isolated slab with 6 metal-atom layers built from bulk ferroelectric Pca21 HfO2 in the (001) orientation, polar axis [001], adsorbed species: OH⁻ (positive face) and H⁺ (negative face), 1 each per 26 Å² / r²SCAN+rVV10 (remark: not checked against measurements) / surface stress fxx (x along the 5.01 Å cell edge, tensile > 0) 2.06 N/m / surface stress ⊥ 5.01 Å cell edge (+ tensile, − compressive) -0.45 N/m / shear surface stress along the 5.01 Å cell edge (absolute value) 2.67 N/m